Task: estimate the OFR2 result for KGeO6I (space group P312) (+2.4% uniaxial strain along [1-100]).
Answer: average volume per atom 15 A^3/atom

Task: estimate the PET-OMAD-S (machine-learned potential) result for La1 Li1 S1 Se2 Sr1 (space group Cmcm, No. 63).
Answer: average volume per atom 25 A^3/atom

Task: estimate the PET-OMAD-S (machine-learned potential) result for CdZn2SeTe2 (space group P2) (+2.4% uniaxial strain along [010]).
Answer: average volume per atom 25 A^3/atom

Q: What does r2SCAN give for Ba1 C1 N2 (space group C2/m, No. 12)?
A: The average volume per atom is 20 A^3/atom.

Task: estimate the LDA result for Cu2 Pt1 Ti1 (space group P4/mmm, No. 123).
Answer: average volume per atom 13 A^3/atom

Task: estimate the PBEsol result for scheelite-type BaWO4 (space group I41/a) (-3% biaxial strain in the (001) plane).
Answer: average volume per atom 16 A^3/atom

Task: estimate the PBEsol result for AgAl3P2Se2 (space group P-4m2).
Answer: average volume per atom 22 A^3/atom

Q: What does r²SCAN+SOC give for Ca4 H1 I1 N2 (space group R-3m, No. 166)?
A: The average volume per atom is 19 A^3/atom.

Task: estimate the r2SCAN result for Al1 As1 In1 P1 (space group P2221, No. 17).
Answer: average volume per atom 24 A^3/atom

Q: What does rVV10 give for S2 Sn1 Te2 Ti1 (space group P3m1, No. 156)?
A: The average volume per atom is 26 A^3/atom.

Q: What does rMS-RPBEl give for Al2 Mn3 Nb1 (space group P4/mmm, No. 123) (remark: doubtful)?
A: The average volume per atom is 14 A^3/atom.

Q: What does vdW-DF3-opt2 give for N1 Pt1 V3 (space group Pm-3m, No. 221)?
A: The average volume per atom is 12 A^3/atom.